According to HSE06 hybrid DFT, a neutral Mo vacancy in TaNb2W2Mo (Amm2) (24-atom cell, from the pure elements) (remark: doubtful: it includes the strain energy of another functional's geometry) has a ΔEf of 4.10 eV. At the r2SCAN meta-GGA level, V_Zr× (site 3 of 3) in monoclinic C₈Ta₅Zr₃ (Cm, #8) (vs. pure elements, 48 atoms/cell) shows a ΔEf of 7.32 eV. According to mBEEF, V_Y× in trigonal BaCu₂Ge₂Y (P-3m1, #164) (vs. pure elements, 24 atoms/cell) (remark: doubtful: it includes the strain energy of another functional's geometry) has a ΔEf of 3.89 eV. According to r²SCAN+D3(BJ), Zn_Ge× in monoclinic GeInN₃Zn (P2₁, #4) (vs. pure elements, 36 atoms/cell) (remark: doubtful: it includes the strain energy of another functional's geometry) has a ΔEf of 3.71 eV.